First-principles data

## parallel bilayer of MgCl2 on H-MoTe2 sliding from AbA BcA to AbA CaB stacking, site letters run upward, cations lowercase and anions uppercase, layers constrained to equal in-plane lattice constants
r2SCAN+rVV10 results
remark: not checked against measurements
a: 3.562 angstrom
biaxial strain of the H-MoTe2 layer: 0.72 %
MgCl2 layer strain (biaxial): -1.41 %
change in the electrostatic potential jump, upper minus lower vacuum: -0.7 mV
switchable P_2D (half the absolute change in vertical dipole per area): 0.003 pC/m
interlayer binding energy (in AbA BcA stacking): 14.12 meV/Å²

## O interstitial in amorphous Ga-Zn-O (Ga:Zn = 5:1), at a site where it rests at charge 0 as a peroxide ion, with O bonded to Ga at 1.84 Å, and O bonded to Ga at 1.87 Å, Ga at 1.93 Å, Fermi level at the conduction band minimum, against ½O2
HISS results
remark: a learned potential made the glass; not checked against measurements, and a related check on crystals missed; one site in one model
E_form, charge state 0: 1.30 eV
E_form, charge state -2: -2.95 eV

## bare Cu(111) surface versus a methylated amorphous SiO2 surface used to model SiOCH, with 2.8 Si-CH3 and 1.4 OH per nm², initial uptake of SiH2I2 after the inhibitor (dimethylamino)trimethylsilane (100 Pa; a layer with a one-molecule gap in each cell wherever it stays, which leaves SiOCH with none), gas-phase precursor at a pressure of 10 Pa
transition-state theory on optB88-vdW//r2SCAN+rVV10 (no better than guessing on published processes) results
remark: r2SCAN+rVV10 missed its lab check on sticking probabilities; first steps on ideal surfaces, not a film's selectivity; one patch of a glass that a learned potential made; the slab may have a lower form; this approach missed its lab check on selectivity; uptake on Cu(111) may be too high
log10 of the uptake selectivity for Cu(111) over SiOCH (ratio of rates) at 250 °C: 8.3
log10 of the uptake selectivity for Cu(111) over SiOCH (ratio of rates) at 400 °C: 7.7
log10 of the uptake selectivity for Cu(111) over SiOCH (ratio of rates) at 550 °C: 7.3

## single W atom adsorbed on monolayer 1T-HfS2, no chemical reaction with the support
GGA-PBEsol results
remark: the same calculation in r2SCAN+rVV10 missed its lab check
binding energy relative to the free atom (positive = bound): 5.68 eV

## Rb–Os pair (neutral atoms, isolated), lowest-energy spin-unrestricted solution found
scalar-relativistic r2SCAN results
Nα − Nβ at R = 0.35 Å: 3
Nα − Nβ at R = 0.4 Å: 1
Nα − Nβ at R = 0.45 Å: 1
Nα − Nβ at R = 0.5 Å: 1
Nα − Nβ at R = 0.6 Å: 1
Nα − Nβ at R = 0.7 Å: 1

## monoclinic hafnia (space group P21/c), nearest-neighbor N(O)–N(O) pair, charge +2, spin 1, on the O site with 3 Hf at a mean 2.08 Å and the O site with 3 Hf at a mean 2.08 Å, about C1 symmetry, nucleus: O with 4 Hf at 2.12 to 2.33 Å, 2.85 Å from the atom with the most spin
DD-PBE0 on HSE06 geometries results
isotropic hyperfine parameter a for ¹⁷O: -1.80 MHz
¹⁷O anisotropic hfi parameter (A∥ − a)/2: -1.15 MHz
¹⁷O NQCC: -0.45 MHz
atomic spin population (Voronoi partitioning): 0.017 electrons

## amorphous indium zinc oxide with an atomic In:Zn ratio of 1:2, O atom (bonded to 3 In and 1 Zn; 3.94 Å from the defect) at interstitial H (charge -1; as a hydroxyl; nearest metals In at 2.6 Å, Zn at 2.7 Å, In at 2.8 Å, Zn at 2.8 Å and Zn at 2.9 Å)
HSE06 on r2SCAN geometries results
remark: such values missed their lab check; a learned potential made the glass; metals trap two of the electrons, and in HSE06 such forms are almost never as stable as charge +1; includes a lasting rearrangement of the glass
electric quadrupole coupling constant C_Q of the O-17 nucleus: -3.06 MHz

## NH2 on the unpassivated, Ti-terminated (111) surface of TiN, molecular adsorption, coverage 1.08 nm⁻²
RPBE results
remark: the same calculation in r2SCAN+rVV10 missed its lab check; the slab's magnetism is unchecked
energy of adsorption, negative when adsorption is favorable: -3.79 eV

## gaseous GeH2(CO), name: carbonyldihydridogermanium
CCSD(T)//ωB97X-D3(BJ) results
remark: not checked against measurements
vertical ionization potential: 9.06 eV
adiabatic ionisation potential (AIP): 8.52 eV
AEA: 0.56 eV
vertical detachment energy of the anion: 1.18 eV

## a 6-atom Ru cluster on Cu(111), lowest form found, unreacted with the surface
RPBE results
remark: the same calculation in r2SCAN+rVV10 missed its lab check; the program warned about an electronic state
detachment energy of one atom to an isolated adatom: 2.33 eV

## amorphous 1:2:1 indium-gallium-zinc oxide, In atom (bonded to 5 O and 1 H; to 5 O without the defect; 2.13 Å from the defect) at interstitial H (charge -1; as H on metal; nearest metals Ga at 1.7 Å, In at 2.1 Å, In at 2.4 Å, Zn at 2.8 Å and In at 3.0 Å)
LAK on r2SCAN geometries results
remark: such values missed their lab check, which had only other elements; a learned potential made the glass; usually not the lowest form at this charge; includes a lasting rearrangement of the glass; the sign means little, as η is near 1
¹¹⁵In nuclear quadrupole coupling constant (C_Q): -217 MHz

## tungsten (W) (space group Im-3m)
PBEsol + transition-state theory with r2SCAN vibrations results
remark: the same calculation in r2SCAN missed its lab check on diffusion in compounds, but not in pure metals
Ea of the net-transport (non-tracer) diffusivity of W at 300 °C: 5.13 eV
lg D of W at 100 °C, mass-transport diffusivity rather than tracer diffusivity, D in cm² s⁻¹: -70.6
lg D of W at 300 °C, mass-transport diffusivity rather than tracer diffusivity, D in cm² s⁻¹: -46.4
lg D of W at 400 °C, mass-transport diffusivity rather than tracer diffusivity, D in cm² s⁻¹: -39.7

## the aqueous equilibrium C3H11N2⁺ ⇌ C3H10N2 + H⁺, ligand, in any protonation state: 1,3-diaminopropane
LC-ωPBE-D3(BJ)/SMD//B3LYP-D4 with no outer waters and a literature proton hydration energy results
remark: the same calculation in ωB97M-V/SMD missed its lab check; the method's mean absolute error on like measurements is 3.8 log units
pK_a at 25 °C: 12.6

## Si(100)-p(2×2) (clean, buckled dimers), O atom (bonded to S, and to Si of the surface; one of 2 alike) of intact adsorbed SO2, coverage = 0.85/nm2
PBEsol ΔSCF on r2SCAN+rVV10 geometries results
remark: its lab check passed, but had no case like this
O 1s XPS peak position on a binding-energy scale zeroed at the adsorbate-free surface's vacuum level and calibrated with one measured line: 536.81 eV

## B2CoMo2 (space group Immm)
r²SCAN results
remark: not checked against measurements
total Fermi surface area, summed over both spins: 29.1 Å⁻²
mean Fermi velocity vF: 3.86 ×10⁵ m/s
N(EF): 0.535 states/(eV atom)

## gaseous SnHI2, name: hydridodiiodotin
binary-encounter-Bethe (BEB) theory on Hartree-Fock orbitals with an ωB97M-V threshold results
remark: not checked against measurements
total electron impact ionisation cross-section at 10 eV: 0.282 Å²
total electron impact ionisation cross-section at 12 eV: 1.74 Å²
total electron impact ionisation cross-section at 15 eV: 4.82 Å²
total electron impact ionisation cross-section at 20 eV: 8.75 Å²
total electron impact ionisation cross-section at 30 eV: 12.9 Å²
total electron impact ionisation cross-section at 50 eV: 15.0 Å²

## free-standing (111) slab of monoclinic (P21/c) ZrO2 with 5 cation layers, NH substituted for O on both faces, 2 per face per 49 Å² cell
one-shot HSE06 on r2SCAN+rVV10 orbitals and geometries results
remark: not checked against measurements; sensitive to the arrangement of H; the k-mesh can miss a band edge
mean ionization potential (IP) of the top and bottom surfaces: 6.73 eV
mean electron affinity of the two faces: 1.58 eV
calculated energy band gap (counting any surface states): 5.15 eV

## isolated Fe atom on free-standing monolayer 1H-MoS2 with one ring bounded by three vacant S columns, adsorbed state, relaxed
r2SCAN+rVV10 results
remark: this method missed its lab check
vertical distance from the sheet midplane: 1.63 angstrom

## the reaction SiH3OCH(CH3)2* → CH3CH(CH3)O* + SiH3* on Si-terminated C54-TiSi2(111)
RPBE//rev-vdW-DF2 results
remark: not checked against measurements
reaction energy for separately adsorbed reactants and products: -0.05 eV

## InAl7N8 (space group Cm), Cr on In's site, an ordered alloy
HSE06 results
remark: less sure for a partly filled d or f shell; a charge may not be stable; the host's gap may be too narrow; this method missed its lab check
(+2/+1) defect level above the top of the valence band: 0.09 eV
(+2/+1) defect level below the bottom of the conduction band: 4.46 eV

## fluorosilicate glass (SiOF) with 7 atomic percent fluorine (model composition Si36F8O68), reaction Si-F + NH3 → Si-NH2 + HF of one molecule with one Si-F bond, single 1.58 Å bond chosen as typical, d(Si–F) = 1.58 Å and d(Si–O) = 1.60, 1.62, 1.62 Å at the attacked Si, leaving F coordinated to 1 Si
transition-state theory on r2SCAN+rVV10 results
remark: not checked against measurements; the glass is a bond-switching model; may be several orders of magnitude too high; no tunnelling or back reaction
log₁₀ of the elementary-step rate constant in s⁻¹ once the molecule has reached the bond, at 25 °C: -10.7
log₁₀ k_eff (effective rate per bond in s⁻¹, equilibrium with 1 bar gas, 25 °C): -10.7

## CH3CHCH2 adsorbed on the Al/Rh-terminated RhAl(110) surface
rev-vdW-DF2 results
remark: this method missed its lab check
Ead (negative = bound): -1.03 eV
formation energy referenced to gas-phase CH4 and H2: 1.80 eV

## scandium trialuminide (Al3Sc) (space group Pm-3m), phosphorus interstitial migration, exposed to P2 at 1 bar, extrapolated from infinite dilution, ignoring compound formation
r2SCAN + harmonic transition-state theory results
remark: not checked against measurements
log₁₀ of the permeability Φ (atoms m⁻¹ s⁻¹) at 100 °C: -20.3
log₁₀ of the permeability Φ (atoms m⁻¹ s⁻¹) at 400 °C: -3.3
log₁₀ of the permeability Φ (atoms m⁻¹ s⁻¹) at 800 °C: 4.6

## transformation of Si(OH)(CH3)3 plus H2O into CH4 plus Si(OH)2(CH3)2 under aqueous conditions, in pure water, 1 M undissociated molecules, continuum solvation only
LC-ωPBE-D3(BJ)/SMD//B3LYP-D4 results
remark: checked against only a few measurements
Gibbs free energy of reaction at 25 °C: -101.0 kJ/mol

## reaction Ru(tmm)(CO)3* + O* → Ru(CH2C(CH)CH2)(CO)3* + OH* on Ru(0001) precovered with 10.1 O per nm², 1.59 nm² cell, tmm: trimethylenemethane
RPBE//rev-vdW-DF2 results
remark: the clean surface's cell may differ in width
transition-state destabilization relative to the clean surface, both energies referenced to the gas (positive = less stable): 3.18 eV

## Al(CH3CH(CH2)CH3)2(CH3CH(CH3)O) adsorbed on Al-terminated Al3Ti(110)
optB88-vdW//rev-vdW-DF2 results
remark: the same calculation in rev-vdW-DF2 missed its lab check; some starts fell apart, so it may be short-lived
Ead (negative = bound): -2.11 eV
ΔE_form (ref. Al(s), CH4(g), H2O(g), H2(g)): 4.06 eV

## iron (Fe) (space group Im-3m), Cr_Fe at the 1/2⟨111⟩ edge dislocation, Burgers vector b = 1/2⟨111⟩, ξ = ⟨112⟩, glide on (110), linear defect density of 1 per 7.0 Å
RPBE results
remark: functionals differ widely in iron
Hirshfeld moment on the Cr atom in the bulk crystal: 1.92 Bohr magnetons

## amorphous gallium zinc oxide with an atomic Ga:Zn ratio of 2:1, Zn atom (neighbours O at 1.85, 1.89 and 1.91 Å; nearest metal Ga at 2.89 Å; 4.3 Å from the defect) at an O vacancy (charge +1; the missing O was bonded to 3 Ga; nearest metals Ga at 1.9 Å, Ga at 2.1 Å, Ga at 2.4 Å, Ga at 2.8 Å and Zn at 3.1 Å)
HSE06 on r2SCAN geometries results
remark: not checked against measurements; a learned potential made the glass; the isotropic part lacks core polarization; this form is never the stable one in HSE06
isotropic part of the ⁶⁷Zn hyperfine interaction: 16.3 MHz
smallest-magnitude principal value of the ⁶⁷Zn hyperfine tensor: 15.7 MHz
⁶⁷Zn hyperfine coupling Ayy (intermediate-magnitude principal value): 16.1 MHz
principal value of A(⁶⁷Zn) with the largest magnitude: 17.1 MHz

## the aqueous cleavage of the Si-Si bond of SiH(SiH3)2-SiH3 (a cluster model of silicon) by HCl, 3 further explicit waters, etchant at 1 mol/L, its parts already together, direct path with no adduct
PBE0-D3(BJ)/SMD//B3LYP-D4 results
remark: this method missed its lab check
reactant-complex free energy at 25 °C, referenced to the free reactants: 30.6 kJ/mol
Gibbs energy of the transition state relative to the separated reactants (Si-Cl forms, Si-Si breaks and H transfer, 25 °C): 141.8 kJ/mol
ΔGPC relative to isolated reactants (T = 25 °C): 7.7 kJ/mol

## dissociative ionization of gaseous HfCl(NH2) into Hf(NH2) + Cl⁺ + 2 e⁻ by electron impact
PBE0-D3(BJ)//ωB97X-D3(BJ) results
remark: not checked against measurements; the spin-orbit correction may lower a closed shell slightly too much
0 K thermochemical threshold energy: 18.17 eV

## gas-phase ion-pair formation e⁻ + SiMe3(OH) → SiMe3⁺ + OH⁻ + e⁻
B2GP-PLYP-D3(BJ)//ωB97X-D3(BJ) results
remark: not checked against measurements
0 K thermochemical threshold energy: 9.97 eV

## amorphous SiO2 film surface with an areal OH density of 4.1/nm², reaction Ru(tmm)(CO)3 → Ru(tmm)(CO)2* + CO (Ru(tmm)(CO)3 = tricarbonyl(trimethylenemethane)ruthenium) at a full inhibitor layer of trimethoxy(phenyl)silane (bound by SiPh(OMe)3 + H* → SiC8H11O2* + CH4O; 2.1 per nm²), less one molecule per cell,, 1.45 nm² supercell
rev-vdW-DF2//r2SCAN+rVV10 results
remark: not checked against measurements; an unconfirmed saddle; one patch of a glass that a learned potential made; the reference layer relaxed to a lower form; the slab has a lower form
ΔE‡ relative to the separated reactants: 1.10 eV
Ea from the adsorbed state: 1.79 eV
shift of the transition-state energy by the inhibitor, inhibited less uninhibited surface, each at its best site: 0.02 eV